DFT results

- orthorhombic Ta₃Co₂SiB₂ (Cmcm): DFT-PBE volume 12.0 Å³ per atom
- tetragonal Li₂MgSnS₄ (I4̄): HSE06 with spin-orbit coupling calculated band gap 3.60 eV
- CsLi5Se3 (P4/nmm): DFT-PBE energy of formation -1.23 eV per atom
- tetragonal Lu₄IrBi₂ (I4/mcm): DFT-r2SCAN density 11.37 g/cm³, energy above competing phases 22 meV/atom, cohesive energy 5.01 eV/atom, states at Fermi level 0.42 per eV per atom
- monoclinic Ca₂Mg(BO₃)₂ (C2/m): r2SCAN+rVV10 calculated least direct gap 5.11 eV
- rhombohedral LuInSe₂ (R3̄m): DFT-HSE06 calculated band gap 1.01 eV
- trigonal PdAg₂Ga₆ (P3̄m1): DFT-r2SCAN shear modulus 9 GPa, Young's modulus 26 GPa
- triclinic Li₂MnFeO₄ (P1̄): r2SCAN+U net moment 0.00 μB per atom
- trigonal Li₂SrEuBi₂ (P3̄m1): DFT-r2SCAN bulk modulus 33 GPa
- monoclinic ordered Rb₀.₅Na₀.₅PO₃ (C2): DFT-r2SCAN volume 15.6 Å³ per atom
- cubic LiRhCd₂ (Fm3̄m): DFT-r2SCAN energy of formation -0.29 eV per atom
- orthorhombic TlInBr₂ (Pmma): DFT-HSE06 calculated band gap 1.81 eV
- monoclinic K₂CoI₃F (C2/m): the learned potential PET-OMATPES, at its own relaxed structure and not DFT's volume in a learned potential, at its own relaxed structure 37.98 Å³ per atom, formation energy in a learned potential, at its own relaxed structures -1.518 eV per atom, energy above rivals in a learned potential, at its own relaxed structures 45 meV per atom
- triclinic Cs₂Tl₄SbF₉ (P1): r2SCAN+rVV10 energy of formation -2.34 eV per atom
- Cs2Cu2ZrTe4 (P42/mcm): DFT-PBE density 5.26 g/cm³, cohesive energy 3.47 eV/atom
- tetragonal KBrF₄ (I4/mcm): DFT-PBE net moment 0.00 μB per atom
- CaZnIn (P63/mmc): DFT-r2SCAN energy of formation -0.45 eV per atom
- triclinic (PHF₂)(PF₃) (P1): DFT-HSE06 calculated least direct gap 5.29 eV
- Li2BeSiO4 (Pc): DFT-HSE06 energy of formation -2.73 eV per atom
- NaSiBO4 (I-4): DFT-r2SCAN energy of formation -2.66 eV per atom
- ZrBeSi (P-6m2): DFT-PBE net moment 0.00 μB per atom
- Tl2CdSnSe4 (P4/nbm): r2SCAN+rVV10 density 7.13 g/cm³, energy above competing phases 11 meV/atom, cohesive energy 3.09 eV/atom [experiment: Tl2CdSnSe4 (α, tetragonal, I-42m): density = 7.144 g/cm³ (from X-ray lattice parameters)]
- rhombohedral Na₃Ni₃PtO₈ (R3̄): r2SCAN+U volume 10.9 Å³ per atom
- tetragonal KMnP (P4/nmm): DFT-PBE density 2.49 g/cm³, energy above competing phases -38 meV/atom, cohesive energy 3.21 eV/atom, states at Fermi level 0.35 per eV per atom